DFT results

[r2SCAN meta-GGA] trigonal Cl6LiNaRu (P-31c): electron effective mass = 17.00 electron masses
[r2SCAN meta-GGA] cubic Ca4O19Sb6 (I23): electron effective mass = 0.41 electron masses
[r2SCAN meta-GGA] trigonal F9Li2PdRb3 (P-3m1): electron effective mass = 6.00 electron masses
[r²SCAN+rVV10] Ba6P2NF3 (C2/m): electron effective mass = 0.64 electron masses